DFT results

formula & space group & case & functional & result \\
\hline
Zr5Al3N & #193 & C dopant on a N site (C_N), 1-in-4 replacement & DFT (r2SCAN) & lattice constant a 8.244 Å; lattice constant c 5.646 Å; mean distance from the doped site to its 6 nearest neighbours 2.328 Å; change in volume per atom 0.490 % \\
Ni4AgCu4Sn3 & #8 & - & DFT (r2SCAN) & lattice constant a 13.79 Å; lattice constant b 3.738 Å; lattice constant c 7.774 Å \\